With r2SCAN+rVV10 with HSE06 band edges, we obtain for a tetragonal Hf₃Si₂(100) contact on tetragonal SnO₂(100) (remark: this method failed a lab check: a barrier's change between two metals on one substrate) an electron barrier of -0.48 eV and a hole barrier of 3.34 eV. With r2SCAN+rVV10 with HSE06 band edges, we obtain for a tetragonal Hf₃Si₂(110) contact on tetragonal ZnGa₂S₄(100) (remark: this method failed a lab check: a barrier's change between two metals on one substrate) an electron barrier of 1.03 eV and a hole barrier of 2.54 eV. With r2SCAN+rVV10 with HSE06 band edges, we obtain for a CaF2-type NiSi₂(111) contact on m-LaVO₄(001) (remark: this method failed a lab check: a barrier's change between two metals on one substrate) an electron barrier of 0.67 eV and a hole barrier of 4.45 eV. Calculations on a trigonal Sb₂Te(0001) contact on zinc-blende BN(110) with r2SCAN+rVV10 with HSE06 band edges (remark: this method failed a lab check: a barrier's change between two metals on one substrate) yield an electron barrier of 1.92 eV and a hole barrier of 3.88 eV. With r2SCAN with HSE06 band edges, we obtain for TaPt3 on Ge(110) (remark: this method failed its lab check) an electron barrier of 0.54 eV and a hole barrier of 0.11 eV. Calculations on O-terminated diamond(110) with a VPd₃ overlayer with r2SCAN with HSE06 band edges (remark: this method failed its lab check) yield an electron barrier of 3.39 eV and a hole barrier of 1.91 eV. Calculations on a rhombohedral Ti₅Al₂C₃(0001) contact on tetragonal SnO₂(110) with r2SCAN+rVV10 with HSE06 band edges (remark: this method failed a lab check: a barrier's change between two metals on one substrate) yield an electron barrier of -0.48 eV and a hole barrier of 3.33 eV. With r2SCAN+rVV10 with HSE06 band edges, we obtain for a fcc Co(100) contact on ReO3-type ScF₃(100) (remark: this method failed a lab check: a barrier's change between two metals on one substrate) an electron barrier of 1.63 eV and a hole barrier of 7.16 eV. With r2SCAN+rVV10 with HSE06 band edges, we obtain for Ti(0001) on a wurtzite-type ZnO(101̄0) substrate an electron barrier of -0.17 eV. With r2SCAN with HSE06 band edges, we obtain for Cd₂SeTe(001) with a PdCu overlayer (remark: this method failed its lab check) an electron barrier of 0.11 eV and a hole barrier of 0.98 eV. Calculations on C49-TiSi2 on SiGe(110) with r2SCAN with HSE06 band edges yield an electron barrier of 0.58 eV and a hole barrier of 0.45 eV. Calculations on an orthorhombic Ti₉Se₂(010) contact on trigonal SrMg₂Bi₂(0001) with r2SCAN+rVV10 with HSE06 band edges (remark: this method failed a lab check: a barrier's change between two metals on one substrate) yield an electron barrier of 0.36 eV. With r2SCAN with HSE06 band edges, we obtain for Si(001) with a RhSi overlayer, with segregated O (remark: this method failed its lab check) an electron barrier of 0.65 eV and a hole barrier of 0.47 eV. With r2SCAN+rVV10 with HSE06 band edges, we obtain for an anti-ThCr2Si2-type La₂BiO₂(103) contact on chalcopyrite CuAlTe₂(110) (remark: this method failed a lab check: a barrier's change between two metals on one substrate) an electron barrier of 1.47 eV and a hole barrier of 0.64 eV. With r2SCAN+rVV10 with HSE06 band edges, we obtain for a cubic CoAl(110) contact on cubic BAs(110) (remark: this method failed a lab check: a barrier's change between two metals on one substrate) an electron barrier of 1.27 eV and a hole barrier of 0.48 eV. With r2SCAN with HSE06 band edges, we obtain for MnAlGe on ZnO(0001) (remark: this method failed its lab check) an electron barrier of -0.61 eV and a hole barrier of 3.11 eV. With r2SCAN+rVV10 with HSE06 band edges, we obtain for Nb(110) on a ZrO₂(001) (tetragonal zirconia type) substrate an electron barrier of 1.14 eV. With r2SCAN with HSE06 band edges, we obtain for FeCo2Al on AlN(000-1) (remark: this method failed its lab check) an electron barrier of 2.91 eV and a hole barrier of 2.69 eV. With r2SCAN with HSE06 band edges, we obtain for InAs(001) with an YPt₃ overlayer (remark: this method failed its lab check) an electron barrier of -0.36 eV and a hole barrier of 0.61 eV. With r2SCAN with HSE06 band edges, we obtain for InGaP₂(001) with an AuAl₂ overlayer (remark: this method failed a lab check: a barrier's change between two contacts on one III–V crystal; this method failed a lab check: a barrier's change between two nitrides or other such compounds on Si or Ge) an electron barrier of 0.79 eV and a hole barrier of 0.95 eV. Calculations on a face-centered cubic Pt(111) contact on orthorhombic MgGeN₂(100) with r2SCAN+rVV10 with HSE06 band edges (remark: this method failed a lab check: a barrier's change between two metals on one substrate) yield an electron barrier of 2.27 eV and a hole barrier of 1.90 eV. Calculations on Si(111) with a Ta₂Si overlayer, with segregated Li with r2SCAN with HSE06 band edges (remark: this method failed its lab check) yield an electron barrier of 0.45 eV and a hole barrier of 0.67 eV. Calculations on a Cu3Au-type NbIr₃(110) contact on tetragonal InGaSb₂(100) [zincblende (110)] with r2SCAN+rVV10 with HSE06 band edges (remark: this method failed a lab check: a barrier's change between two metals on one substrate) yield an electron barrier of 0.30 eV and a hole barrier of -0.18 eV. With r2SCAN+rVV10 with HSE06 band edges, we obtain for a hexagonal Zr(101̄0) contact on hexagonal MnTe(101̄2) (remark: this method failed a lab check: a barrier's change between two metals on one substrate) an electron barrier of 0.51 eV and a hole barrier of 0.55 eV. With r2SCAN with HSE06 band edges, we obtain for AlSb(001) with a VRh overlayer (remark: this method failed its lab check) an electron barrier of 1.04 eV and a hole barrier of 0.53 eV. With r2SCAN with HSE06 band edges, we obtain for CdS(0001) with a TiSb₂ overlayer (remark: this method failed its lab check) an electron barrier of -0.05 eV and a hole barrier of 2.21 eV. With r2SCAN with HSE06 band edges, we obtain for YC2 on Si(110) (remark: this method failed its lab check) an electron barrier of 0.39 eV and a hole barrier of 0.73 eV. With r2SCAN with HSE06 band edges, we obtain for Si(001) with a C₄₉-TiSi₂ overlayer, with segregated O (remark: this method failed its lab check) an electron barrier of 0.66 eV and a hole barrier of 0.46 eV. Calculations on Si(111) with a Nb₃Ga overlayer with r2SCAN with HSE06 band edges (remark: this method failed its lab check) yield an electron barrier of 0.30 eV and a hole barrier of 0.82 eV. With r2SCAN+rVV10 with HSE06 band edges, we obtain for a hexagonal MoN(101̄0) contact on CrVO4-type InVO₄(011) (remark: this method failed a lab check: a barrier's change between two metals on one substrate) an electron barrier of 0.80 eV and a hole barrier of 3.85 eV. With r2SCAN with hybrid band edges, we obtain for Ta₀.₉Ge₀.₁O₂.₄₅/GaN (remark: a learned potential made the glass; this method failed a lab check: barrier for electrons) an electron barrier of 1.279 eV. Calculations on AlGaN₂(101̄0) with a TaAl₃ overlayer with r2SCAN with HSE06 band edges (remark: this method failed its lab check) yield an electron barrier of 1.22 eV and a hole barrier of 2.96 eV.